| compound | symmetry | method | remark | energy of mixing from InGaAl2N4 and InGaAl2P4 in the Pm structure [meV/atom] |
|---|---|---|---|---|
| InGaAl2PN3 | Pm | DFT (PBEsol) | doubtful: it includes the strain energy of another functional's geometry | 248.7 |
| ordered In0.5Ga0.5AlPN | Pm, monoclinic | DFT (PBEsol) | doubtful: it includes the strain energy of another functional's geometry | 204.8 |